First-principles data

Crystal & Case & Theory & Remark & In-plane stress along the cell's 5.41 Å edge (of the equally strained bulk crystal, positive if tensile) [GPa] & In-plane stress perpendicular to the cell's 5.41 Å edge (of the equally strained bulk crystal, positive if tensile) [GPa] & In-plane shear stress magnitude along the cell's 5.41 Å edge (of the equally strained bulk crystal) [GPa] & Surface stress along the cell's 5.41 Å edge (positive if tensile) [N/m] & Surface stress perpendicular to the cell's 5.41 Å edge (positive if tensile) [N/m] & Magnitude of the shear surface stress along the cell's 5.41 Å edge [N/m] \\
\hline
isolated slab with 8 metal-atom layers built from bulk ferroelectric Pca21 Hf0.5Zr0.5O2 in the (011) orientation & polar axis c, Hf and Zr in alternate planes, at +3% biaxial strain, with 1 × (OH⁻ added on the positive face and H⁺ added on the negative face) per 40 Å² cell & r2SCAN+rVV10 & not checked against measurements & 10.19 & 9.14 & 0.06 & -0.11 & 3.20 & 0.16 \\